| Crystal | Symmetry | Case | Method | Remark | Result |
|---|---|---|---|---|---|
| α-Li3N | - | +2.4% biaxial strain in the (0001) plane, other dimensions held | PBEsol | - | minimum optical phonon frequency ω_min at the Γ point (imaginary modes negative) -67.85 cm^-1 |
| tetragonal Sn3SiO8 | I-42m, #121 | - | PBEsol | - | minimum optical phonon frequency ω_min at the Γ point (imaginary modes negative) -63.82 cm^-1; ε∞ (isotropic average) 5.095; direction-averaged n(0) 2.257 |
| Hf3ZrO8 | I-42m | +2% biaxial strain in the (001) plane, other dimensions held | PBEsol | - | minimum optical phonon frequency ω_min at the Γ point (imaginary modes negative) -39.82 cm^-1; ε∞ (isotropic average) 5.290; direction-averaged n(0) 2.300; linear birefringence (e-ray index minus o-ray index) -0.162 |
| hcp Ru | P63/mmc | -1.6% biaxial strain in the (0001) plane | EAM (force field) | - | minimum optical phonon frequency ω_min at the Γ point (imaginary modes negative) 145.8 cm^-1 |
| TaCu3 | Fm-3m | - | PET-OMAD-S (machine-learned potential) | - | minimum optical phonon frequency ω_min at the Γ point (imaginary modes negative) 153.1 cm^-1 |
| orthorhombic TaW5Mo | Fmm2, #42 | - | PBEsol | - | minimum optical phonon frequency ω_min at the Γ point (imaginary modes negative) 54.23 cm^-1 |
| monoclinic HfZr2N3 | P21/m, #11 | - | MACE-MPA-0 (machine-learned potential) | - | minimum optical phonon frequency ω_min at the Γ point (imaginary modes negative) 92.63 cm^-1 |
| PtCuSn6 | R-3 | - | PBEsol | - | minimum optical phonon frequency ω_min at the Γ point (imaginary modes negative) 37.03 cm^-1 |
| Li3LuAs2 | P-3m1 | - | SevenNet-l3i5 (machine-learned potential) | - | minimum optical phonon frequency ω_min at the Γ point (imaginary modes negative) 101.7 cm^-1 |
| hexagonal K2AgAuTe2 | P-6m2, #187 | - | MACE-MPA-0 (machine-learned potential) | - | minimum optical phonon frequency ω_min at the Γ point (imaginary modes negative) 24.52 cm^-1 |
| orthorhombic AgBiF4 | Pmn21, #31 | - | PBEsol | - | minimum optical phonon frequency ω_min at the Γ point (imaginary modes negative) 34.98 cm^-1; ε∞ (isotropic average) 3.631; direction-averaged n(0) 1.905 |
| hexagonal Sc4SnC2Se | P-6m2, #187 | - | PET-OMat-S (machine-learned potential) | - | minimum optical phonon frequency ω_min at the Γ point (imaginary modes negative) 61.95 cm^-1 |
| PtAl4Ge | P4/mmm | - | PET-OMat-S (machine-learned potential) | - | minimum optical phonon frequency ω_min at the Γ point (imaginary modes negative) 92.86 cm^-1 |
| hexagonal MgZnGa | P63/mmc, #194 | - | PET-OMat-S (machine-learned potential) | - | minimum optical phonon frequency ω_min at the Γ point (imaginary modes negative) -45.71 cm^-1 |
| orthorhombic AgCuCoSn | Pmmm, #47 | +1.5% shear strain between [010] and [100] | PET-OMAD-S (machine-learned potential) | - | minimum optical phonon frequency ω_min at the Γ point (imaginary modes negative) 85.87 cm^-1 |
| tetragonal LaY2Co2B2P3 | I4/mmm, #139 | - | PET-OMat-S (machine-learned potential) | - | minimum optical phonon frequency ω_min at the Γ point (imaginary modes negative) -28.71 cm^-1 |
| YZn2Sn2 | P4/nmm | - | PET-OMat-S (machine-learned potential) | doubtful: it relaxed to a cell whose proportions differ from the given one's by over 8% | minimum optical phonon frequency ω_min at the Γ point (imaginary modes negative) -48.13 cm^-1 |
| triclinic Sc2Si4O11 | P-1, #2 | - | SevenNet-l3i5+D3(BJ) (machine-learned potential) | - | minimum optical phonon frequency ω_min at the Γ point (imaginary modes negative) -132.5 cm^-1 |
| rhombohedral CAtN | R3m, #160 | - | LDA | - | minimum optical phonon frequency ω_min at the Γ point (imaginary modes negative) 173.7 cm^-1 |
| monoclinic Cu4NiSn | C2, #5 | - | MACE-MPA-0 (machine-learned potential) | - | minimum optical phonon frequency ω_min at the Γ point (imaginary modes negative) 78.71 cm^-1 |
| rhombohedral CdMnSe2 | R3m, #160 | - | SevenNet-0+D3(BJ) (machine-learned potential) | not the ground state | minimum optical phonon frequency ω_min at the Γ point (imaginary modes negative) 35.58 cm^-1 |
| monoclinic C7H5IO2 | P21, #4 | at 4.5 GPa | PET-OMat-S+D3(BJ) (machine-learned potential) | - | minimum optical phonon frequency ω_min at the Γ point (imaginary modes negative) 44.07 cm^-1 |
| tetragonal InAlB2Sb4 | I-42m, #121 | - | MACE-MPA-0 (machine-learned potential) | doubtful: it relaxed to a cell whose proportions differ from the given one's by over 8% | minimum optical phonon frequency ω_min at the Γ point (imaginary modes negative) 63.79 cm^-1 |
| orthorhombic Sn2GeSi5 | Amm2, #38 | - | PBEsol | - | minimum optical phonon frequency ω_min at the Γ point (imaginary modes negative) 51.08 cm^-1 |
| trigonal TlCuBrI | P3m1, #156 | - | WC | - | minimum optical phonon frequency ω_min at the Γ point (imaginary modes negative) 14.72 cm^-1 |
| tetragonal HfIr5Al4 | P4/mmm, #123 | - | PBEsol | - | minimum optical phonon frequency ω_min at the Γ point (imaginary modes negative) 55.09 cm^-1 |
| rhombohedral MnHg3S2Te2 | R-3m, #166 | - | PET-OMat-S (machine-learned potential) | - | minimum optical phonon frequency ω_min at the Γ point (imaginary modes negative) -46.64 cm^-1 |
| tetragonal SmSc2O4Cl | P4/mmm, #123 | - | SevenNet-l3i5 (machine-learned potential) | - | minimum optical phonon frequency ω_min at the Γ point (imaginary modes negative) -104.9 cm^-1 |
| tetragonal LiNaAl2Se4 | I-42m, #121 | - | r2SCAN | - | minimum optical phonon frequency ω_min at the Γ point (imaginary modes negative) 78.88 cm^-1 |
| Ta5Pt | C2/m | - | EAM (force field) | - | minimum optical phonon frequency ω_min at the Γ point (imaginary modes negative) 68.81 cm^-1 |
| orthorhombic FeCo2Pt5 | Cmmm, #65 | - | SevenNet-0 (machine-learned potential) | - | minimum optical phonon frequency ω_min at the Γ point (imaginary modes negative) 43.92 cm^-1 |
| orthorhombic MnGa2BiO8 | Cmmm, #65 | - | PET-OMat-S (machine-learned potential) | - | minimum optical phonon frequency ω_min at the Γ point (imaginary modes negative) -76.14 cm^-1 |